DFT results

According to GGA-PBEsol, BaSrHf2O6 (P4/mmm, tetragonal) ((001) in-plane biaxial strain of +3%) has a half-trace of the in-plane stress tensor (compression negative) of 10.31 GPa.
At the GGA-PBE level, Cd4S3Se (Cm) (-3% biaxial strain in the (001) plane) shows a half-trace of the in-plane stress tensor (compression negative) of -2.095 GPa.
According to GFN1-xTB (tight binding), InGa3O6 (R3, rhombohedral) ((0001) in-plane biaxial strain of -1%) has a half-trace of the in-plane stress tensor (compression negative) of -2.720 GPa.
According to LDA, Zn2SnGeO6 (R3, rhombohedral) ((0001) in-plane biaxial strain of +1.2%) has a half-trace of the in-plane stress tensor (compression negative) of 4.956 GPa.